Relaxed structures from a DFT study of Cu on Ga's site at the Ga core of the 30° Shockley partial in GaP (F-43m)

They can include metastable forms and reference structures, such as a clean host or a free molecule. Learned potentials proposed many of the starting structures, and made any amorphous part.

The defect in the dipole's cell (CuGa287P288, charge +2), relaxed in r2SCAN:
576
Lattice="20.6184 -18.908 0.9328 19.5518 18.908 -0.8187 0 0 15.4207" pbc="T T T"
P 12.014 9.032 -0.336
Ga 27.622 9.827 -0.277
P 16.535 5.894 -0.168
Ga 25.436 6.685 -0.174
P 18.737 9.034 -0.159
P 25.41 9.036 -0.196
Ga 14.256 9.817 -0.229
Ga 20.964 9.816 -0.15
P 14.278 12.188 -0.218
Ga 23.185 12.959 -0.152
Ga 16.601 3.537 -0.098
Ga 23.284 3.532 -0.055
P 23.226 5.888 -0.127
Ga 18.764 6.674 -0.134
P 20.964 12.176 -0.13
Ga 16.52 12.969 -0.145
P 16.575 15.334 -0.077
P 23.206 15.318 -0.089
P 21.075 2.741 -0.042
Ga 18.821 16.131 -0.045
P 12.475 -0.443 0.143
P 18.985 -0.398 0.082
P 25.707 -0.399 0.126
Ga 14.633 0.394 0.063
Ga 21.201 0.385 0.08
P 23.606 -3.546 0.23
Ga 19.111 -2.754 0.186
Ga 27.917 0.424 0.201
Ga 12.496 -2.808 0.276
Ga 25.835 -2.761 0.286
P 28.166 -6.691 0.409
Ga 10.316 -6.055 0.444
P 30.431 -3.476 0.447
Ga 30.401 -5.862 0.505
P 10.347 -3.742 0.451
P 8.071 -6.74 0.564
Ga 5.86 -2.792 0.677
Ga 32.715 -2.707 0.752
P 5.899 -0.416 0.81
Ga 3.75 0.42 0.907
P 32.836 -0.367 0.979
P 39.606 -0.406 1.026
Ga 37.399 0.398 1.068
P 4.056 2.767 1.139
Ga 6.328 3.534 1.212
P 6.383 5.895 1.318
Ga 33.147 3.664 1.393
P 33.22 5.997 1.453
Ga 8.639 6.646 1.505
P 9.21 -0.603 1.61
Cu 30.979 0.658 1.574
P 10.987 2.691 1.627
P 30.995 2.858 1.61
Ga 28.756 6.749 1.635
P 28.745 9.088 1.639
Ga 10.892 9.838 1.568
Ga 13.216 3.523 1.74
P 13.163 5.884 1.665
P 26.56 5.916 1.747
Ga 15.4 6.672 1.743
P 15.384 9.036 1.712
Ga 24.297 9.816 1.741
Ga 26.598 3.561 1.814
P 19.886 5.888 1.804
Ga 22.107 6.673 1.798
P 22.078 9.031 1.775
Ga 17.619 9.818 1.764
P 17.632 12.181 1.783
P 24.292 12.171 1.759
Ga 19.863 12.967 1.806
P 17.73 2.746 1.855
P 24.406 2.745 1.878
Ga 19.951 3.531 1.872
P 19.911 15.329 1.874
Ga 22.14 16.128 1.865
P 15.663 -0.399 2.043
P 22.336 -0.406 2.019
Ga 11.305 0.369 1.996
Ga 17.875 0.392 2.01
Ga 24.542 0.387 2.014
P 18.008 -16.143 2.083
Ga 20.235 -15.343 2.063
P 20.296 -12.984 2.149
P 20.242 -3.541 2.122
Ga 15.785 -2.756 2.138
Ga 22.464 -2.763 2.137
P 29.104 -0.359 2.119
Ga 15.882 -12.153 2.2
Ga 22.53 -12.201 2.167
P 15.878 -9.805 2.233
P 22.55 -9.839 2.202
Ga 18.1 -9.031 2.196
P 18.074 -6.676 2.187
P 24.779 -6.699 2.234
Ga 20.298 -5.899 2.179
P 13.578 -3.556 2.221
P 26.987 -3.551 2.236
Ga 24.786 -9.063 2.252
Ga 13.617 -5.913 2.259
Ga 27.013 -5.914 2.308
Ga 9.188 -2.89 2.301
Ga 29.207 -2.695 2.295
P 29.278 -9.88 2.401
Ga 11.42 -9.058 2.365
P 11.406 -6.714 2.393
P 31.528 -6.687 2.458
Ga 6.956 -5.961 2.505
Ga 33.775 -5.921 2.63
P 6.972 -3.61 2.552
Ga 7.205 0.386 2.621
P 33.821 -3.551 2.684
Ga 36.079 -2.77 2.784
P 2.719 -0.411 2.838
Ga 0.523 0.403 2.878
Ga 34.025 0.433 2.896
P 36.232 -0.398 2.96
P 7.498 2.703 3.129
P 34.243 2.786 3.258
Ga 32.099 6.742 3.399
Ga 9.78 3.434 3.479
Ga 29.873 3.672 3.477
P 9.774 5.824 3.464
P 29.872 6.003 3.549
P 12.015 9.03 3.519
Ga 12.013 6.649 3.568
Ga 14.255 9.816 3.626
Ga 27.629 9.846 3.581
P 14.275 12.188 3.634
P 14.355 2.739 3.711
P 27.72 2.777 3.738
P 16.53 5.887 3.688
P 23.23 5.893 3.728
Ga 18.761 6.672 3.722
Ga 25.44 6.692 3.676
P 18.739 9.033 3.696
P 25.416 9.046 3.661
Ga 20.966 9.819 3.705
P 20.975 12.181 3.725
Ga 16.516 12.967 3.708
Ga 23.201 12.97 3.703
P 21.08 2.743 3.813
Ga 16.591 3.527 3.761
Ga 23.287 3.536 3.794
P 16.567 15.334 3.773
P 23.25 15.334 3.765
Ga 18.809 16.129 3.81
P 19.017 -0.401 3.935
Ga 14.482 0.39 3.94
Ga 21.223 0.388 3.933
Ga 27.825 0.414 3.886
P 21.33 -16.141 3.983
Ga 16.909 -15.334 4.021
Ga 23.572 -15.345 4.006
Ga 19.122 -2.758 4.041
P 12.237 -0.418 4.04
P 25.644 -0.41 3.976
P 16.966 -12.973 4.109
P 23.639 -12.986 4.097
Ga 19.191 -12.188 4.084
P 19.203 -9.828 4.12
Ga 21.432 -9.049 4.126
P 21.415 -6.688 4.115
Ga 16.959 -5.9 4.117
Ga 23.646 -5.914 4.146
P 23.597 -3.552 4.086
P 16.909 -3.545 4.063
Ga 12.443 -2.77 4.136
Ga 25.825 -2.769 4.122
Ga 25.883 -12.211 4.168
P 25.913 -9.845 4.192
Ga 14.764 -9.039 4.173
P 14.742 -6.688 4.17
P 12.548 -9.83 4.257
Ga 28.156 -9.069 4.303
P 28.165 -6.69 4.26
Ga 10.26 -5.893 4.309
P 10.222 -3.505 4.321
P 30.418 -3.487 4.272
P 8.061 -6.713 4.423
Ga 30.403 -5.877 4.354
Ga 5.932 -2.794 4.528
Ga 32.686 -2.773 4.604
P 6.174 -0.427 4.623
Ga 3.926 0.393 4.734
P 32.944 -0.393 4.866
P 39.552 -0.408 4.882
Ga 37.356 0.409 4.905
P 4.085 2.754 4.986
Ga 6.346 3.522 5.053
Ga 33.208 3.636 5.216
P 6.392 5.889 5.162
Ga 30.943 0.637 5.275
P 33.209 5.973 5.307
P 30.979 2.922 5.427
Ga 8.643 6.646 5.353
Ga 10.893 9.835 5.422
P 10.946 2.667 5.507
P 13.152 5.868 5.525
Ga 28.753 6.745 5.483
P 28.745 9.084 5.494
Ga 13.197 3.5 5.605
Ga 26.594 3.563 5.646
P 26.557 5.916 5.602
Ga 15.393 6.663 5.598
P 15.381 9.03 5.566
P 22.077 9.029 5.631
Ga 17.617 9.815 5.618
Ga 24.295 9.812 5.596
P 17.632 12.181 5.635
P 24.287 12.165 5.621
P 17.734 2.746 5.708
P 24.404 2.746 5.734
Ga 19.953 3.531 5.725
P 19.887 5.888 5.658
Ga 22.107 6.672 5.652
Ga 19.865 12.968 5.657
P 19.913 15.332 5.72
Ga 22.144 16.134 5.707
P 15.68 -0.404 5.842
Ga 17.886 0.391 5.834
P 17.996 -16.137 5.933
Ga 20.228 -15.339 5.917
P 22.329 -0.406 5.889
P 28.987 -0.392 5.891
Ga 24.532 0.391 5.878
P 20.293 -12.98 6.003
Ga 22.526 -12.193 6.023
P 18.071 -6.681 6.048
Ga 20.295 -5.902 6.037
P 13.58 -3.563 6.043
P 20.24 -3.544 5.984
Ga 15.786 -2.761 5.978
Ga 22.463 -2.765 5.994
Ga 11.181 0.361 6.045
Ga 15.878 -12.166 6.051
P 15.872 -9.815 6.093
P 22.55 -9.832 6.057
Ga 24.788 -9.058 6.108
Ga 18.096 -9.037 6.053
P 24.783 -6.692 6.089
Ga 13.62 -5.918 6.098
P 26.99 -3.541 6.087
Ga 29.233 -2.758 6.143
Ga 11.419 -9.064 6.183
P 11.408 -6.721 6.184
Ga 27.021 -5.914 6.162
P 29.279 -9.881 6.253
P 31.529 -6.689 6.313
Ga 6.95 -5.971 6.376
P 6.949 -3.626 6.448
Ga 9.158 -2.887 6.371
Ga 33.777 -5.929 6.486
P 33.822 -3.553 6.543
Ga 36.086 -2.781 6.64
P 2.738 -0.402 6.63
Ga 0.53 0.404 6.688
Ga 7.081 0.404 6.673
P 36.251 -0.407 6.828
Ga 34.081 0.455 6.837
P 7.461 2.731 7.005
P 9.156 -0.597 7.056
P 34.247 2.799 7.127
Ga 9.757 3.455 7.348
P 9.766 5.837 7.321
Ga 32.101 6.754 7.254
Ga 29.853 3.652 7.387
P 29.88 5.984 7.395
Ga 12.011 6.652 7.424
P 12.015 9.032 7.375
Ga 27.622 9.826 7.438
P 16.535 5.893 7.542
Ga 25.435 6.684 7.534
P 25.41 9.035 7.517
Ga 14.257 9.816 7.481
P 14.278 12.189 7.49
P 14.378 2.738 7.565
P 27.705 2.785 7.595
Ga 16.602 3.537 7.613
P 23.225 5.889 7.585
Ga 18.764 6.674 7.576
P 18.738 9.033 7.551
Ga 20.964 9.815 7.56
P 20.965 12.175 7.58
Ga 16.522 12.967 7.564
Ga 23.186 12.959 7.558
P 16.576 15.335 7.63
P 23.207 15.318 7.621
P 21.075 2.741 7.67
Ga 23.284 3.533 7.651
Ga 18.824 16.132 7.664
P 21.333 -16.141 7.829
Ga 23.578 -15.348 7.849
P 18.983 -0.399 7.797
P 25.679 -0.409 7.824
Ga 14.633 0.394 7.774
Ga 21.198 0.385 7.795
Ga 27.853 0.446 7.789
Ga 16.925 -15.328 7.88
P 23.642 -12.988 7.944
Ga 19.194 -12.187 7.94
P 16.893 -3.54 7.92
P 23.605 -3.548 7.941
Ga 19.11 -2.756 7.897
P 12.475 -0.444 7.855
P 16.966 -12.971 7.965
Ga 25.888 -12.221 8.017
P 25.915 -9.85 8.046
P 19.206 -9.828 7.976
Ga 14.755 -9.036 8.028
Ga 21.435 -9.047 7.982
P 14.728 -6.682 8.028
P 21.42 -6.687 7.971
Ga 16.949 -5.898 7.973
Ga 23.652 -5.911 8.002
Ga 12.496 -2.808 7.987
Ga 25.836 -2.771 7.984
P 12.53 -9.808 8.111
P 28.165 -6.692 8.116
P 30.421 -3.488 8.138
Ga 28.158 -9.074 8.157
Ga 10.316 -6.056 8.156
Ga 30.405 -5.888 8.211
P 10.347 -3.743 8.163
P 8.071 -6.742 8.279
Ga 5.86 -2.791 8.387
Ga 32.694 -2.784 8.47
P 5.9 -0.415 8.518
Ga 3.751 0.421 8.614
P 32.937 -0.399 8.744
P 39.597 -0.404 8.734
Ga 37.391 0.407 8.772
P 4.056 2.768 8.849
Ga 6.329 3.534 8.922
P 6.383 5.896 9.028
Ga 33.215 3.65 9.091
P 33.211 5.981 9.161
Ga 8.639 6.646 9.215
P 9.21 -0.602 9.32
Ga 30.972 0.64 9.269
P 10.987 2.691 9.337
P 30.989 2.923 9.319
Ga 28.76 6.728 9.346
P 28.749 9.071 9.35
Ga 10.893 9.833 9.28
P 13.163 5.884 9.376
P 15.385 9.034 9.42
Ga 13.216 3.523 9.451
Ga 26.592 3.564 9.527
P 19.886 5.888 9.515
P 26.559 5.914 9.459
Ga 15.401 6.671 9.452
Ga 22.106 6.673 9.51
P 22.077 9.031 9.486
Ga 17.619 9.817 9.473
Ga 24.296 9.815 9.452
P 17.633 12.181 9.492
P 24.291 12.171 9.47
Ga 19.865 12.967 9.515
P 17.73 2.745 9.567
P 24.406 2.744 9.589
Ga 19.951 3.531 9.584
P 19.912 15.329 9.582
Ga 22.141 16.128 9.574
P 22.345 -0.406 9.733
Ga 11.304 0.369 9.706
Ga 17.874 0.392 9.723
Ga 24.551 0.39 9.733
P 18.004 -16.137 9.791
Ga 20.238 -15.341 9.771
P 20.244 -3.542 9.833
Ga 15.784 -2.757 9.849
Ga 22.467 -2.764 9.849
P 15.662 -0.4 9.755
P 28.996 -0.392 9.776
P 20.296 -12.981 9.858
Ga 15.883 -12.163 9.909
Ga 22.531 -12.199 9.877
P 15.873 -9.814 9.943
P 22.552 -9.835 9.912
Ga 18.097 -9.036 9.906
P 18.073 -6.68 9.897
P 24.784 -6.692 9.945
Ga 20.297 -5.901 9.89
P 13.577 -3.559 9.932
P 26.992 -3.542 9.949
Ga 24.789 -9.06 9.962
Ga 13.616 -5.917 9.969
Ga 27.022 -5.916 10.021
Ga 9.188 -2.889 10.012
Ga 29.235 -2.768 10.017
P 29.278 -9.88 10.112
Ga 11.421 -9.067 10.074
P 11.406 -6.721 10.103
P 31.529 -6.689 10.171
Ga 6.954 -5.959 10.216
Ga 33.78 -5.932 10.344
P 6.971 -3.609 10.263
Ga 7.205 0.386 10.331
P 33.824 -3.555 10.406
Ga 36.088 -2.781 10.496
P 2.722 -0.411 10.544
Ga 0.528 0.405 10.583
P 36.257 -0.406 10.68
Ga 34.087 0.462 10.726
P 7.497 2.703 10.839
P 34.249 2.808 10.996
Ga 32.109 6.731 11.123
Ga 9.779 3.434 11.19
P 9.774 5.824 11.174
P 12.014 9.029 11.232
Ga 29.857 3.647 11.292
P 29.882 5.977 11.26
Ga 12.013 6.649 11.279
Ga 14.257 9.812 11.335
Ga 27.628 9.843 11.288
P 14.278 12.182 11.346
P 14.355 2.738 11.421
P 16.529 5.887 11.398
P 23.23 5.892 11.439
Ga 18.76 6.672 11.433
Ga 25.44 6.689 11.394
P 18.738 9.034 11.406
P 25.416 9.043 11.371
Ga 20.965 9.819 11.416
P 20.975 12.182 11.435
Ga 16.519 12.964 11.419
Ga 23.2 12.971 11.413
P 21.082 2.743 11.524
P 27.707 2.778 11.463
Ga 16.591 3.527 11.472
Ga 23.29 3.535 11.512
P 16.572 15.329 11.485
P 23.249 15.335 11.475
Ga 18.813 16.127 11.519
P 19.021 -0.401 11.646
Ga 21.229 0.388 11.648
P 21.33 -16.139 11.692
Ga 16.93 -15.324 11.741
Ga 23.572 -15.344 11.715
P 25.678 -0.41 11.687
Ga 14.481 0.389 11.65
Ga 27.855 0.44 11.69
P 16.967 -12.967 11.824
P 23.64 -12.984 11.807
Ga 19.195 -12.185 11.795
P 19.204 -9.825 11.831
Ga 21.434 -9.046 11.836
P 21.419 -6.685 11.825
Ga 16.959 -5.902 11.827
P 16.909 -3.546 11.773
P 23.605 -3.548 11.797
Ga 12.442 -2.771 11.846
Ga 19.123 -2.758 11.752
Ga 25.836 -2.772 11.85
P 12.236 -0.419 11.75
Ga 25.884 -12.21 11.878
P 25.914 -9.843 11.903
Ga 14.764 -9.044 11.885
P 14.742 -6.693 11.88
Ga 23.651 -5.911 11.859
P 12.548 -9.84 11.967
Ga 28.157 -9.069 12.015
P 28.166 -6.688 11.975
Ga 10.26 -5.895 12.018
P 10.222 -3.507 12.03
P 30.425 -3.484 12.004
P 8.061 -6.715 12.13
Ga 30.407 -5.882 12.071
Ga 5.93 -2.792 12.238
Ga 32.701 -2.773 12.336
P 6.174 -0.425 12.333
Ga 3.926 0.394 12.443
P 32.953 -0.396 12.623
P 39.57 -0.41 12.588
Ga 37.384 0.412 12.631
P 4.085 2.755 12.695
Ga 6.345 3.523 12.763
P 6.392 5.889 12.872
Ga 33.217 3.642 12.979
P 33.213 5.978 13.033
Ga 8.643 6.647 13.063
Ga 10.892 9.839 13.134
P 10.946 2.667 13.217
P 30.993 2.928 13.211
P 13.152 5.868 13.236
Ga 28.754 6.742 13.203
P 28.745 9.082 13.196
Ga 31.005 0.638 13.26
Ga 13.196 3.5 13.316
P 26.559 5.911 13.315
Ga 15.393 6.663 13.309
P 15.38 9.03 13.277
P 22.076 9.029 13.341
Ga 17.616 9.815 13.329
Ga 24.294 9.812 13.306
P 17.631 12.18 13.347
P 24.286 12.166 13.33
P 17.734 2.746 13.417
P 24.408 2.743 13.448
Ga 19.953 3.531 13.436
Ga 26.6 3.557 13.405
P 19.887 5.888 13.368
Ga 22.107 6.672 13.364
Ga 19.864 12.968 13.368
P 19.913 15.331 13.432
Ga 22.143 16.134 13.417
Ga 17.885 0.391 13.543
Ga 20.232 -15.337 13.63
P 15.68 -0.404 13.551
P 22.347 -0.404 13.597
Ga 24.558 0.389 13.608
P 18.001 -16.134 13.652
P 20.295 -12.978 13.715
Ga 22.528 -12.191 13.733
Ga 20.297 -5.9 13.748
P 20.243 -3.542 13.693
Ga 15.786 -2.761 13.688
Ga 22.466 -2.763 13.708
P 28.998 -0.388 13.655
Ga 15.882 -12.163 13.772
P 15.874 -9.812 13.805
P 22.552 -9.831 13.767
Ga 24.789 -9.056 13.82
Ga 18.098 -9.035 13.765
P 18.073 -6.679 13.758
P 24.785 -6.69 13.801
Ga 13.62 -5.918 13.808
P 13.58 -3.563 13.752
P 26.995 -3.539 13.809
Ga 11.18 0.361 13.755
Ga 11.42 -9.065 13.893
P 11.409 -6.722 13.892
Ga 27.022 -5.911 13.88
Ga 29.242 -2.76 13.89
P 29.279 -9.88 13.965
P 31.528 -6.686 14.03
Ga 6.949 -5.971 14.084
Ga 9.157 -2.887 14.08
Ga 33.779 -5.93 14.197
P 6.948 -3.625 14.157
P 33.828 -3.564 14.262
P 2.742 -0.402 14.341
Ga 36.088 -2.78 14.352
Ga 0.536 0.404 14.402
Ga 7.079 0.404 14.384
P 36.287 -0.412 14.532
Ga 34.112 0.424 14.635
P 7.461 2.731 14.715
P 9.155 -0.597 14.766
P 34.253 2.791 14.872
P 9.766 5.837 15.032
Ga 32.095 6.765 14.981
Ga 9.757 3.455 15.058
P 29.874 6.004 15.109
Ga 12.01 6.654 15.134
Ga 29.878 3.674 15.199
P 14.378 2.738 15.274
P 27.725 2.771 15.321
P 21.335 -16.141 15.541
Ga 16.915 -15.328 15.602
Ga 23.578 -15.348 15.56
P 16.894 -3.538 15.629
P 16.971 -12.969 15.682
P 23.642 -12.988 15.654
Ga 19.195 -12.185 15.652
Ga 25.888 -12.22 15.727
P 19.207 -9.826 15.687
Ga 14.756 -9.03 15.741
Ga 21.435 -9.046 15.693
P 14.73 -6.677 15.738
P 21.421 -6.686 15.681
Ga 16.95 -5.895 15.683
Ga 23.651 -5.909 15.714
P 25.915 -9.85 15.756
P 12.531 -9.797 15.822
Ga 28.157 -9.071 15.868
